First-principles data

With r²SCAN, we obtain for Ca3Sc3Sn2TaO14 [P321] (at 12 GPa) a volume of 12.8 Å³ per atom.